## cubic CoAl$_{12}$ (Im$\bar{3}$), (001) slab, t$_{film}$ = 3.7 Å
HSE06 results
work function: 3.98 eV